First-principles data

Q: What does AM05 give for F_i^{0} in RuLu6O12 [R-3] (38-atom cell, from the pure elements) (remark: doubtful: it includes the strain energy of another functional's geometry)?
A: The defect formation energy is -1.2 eV.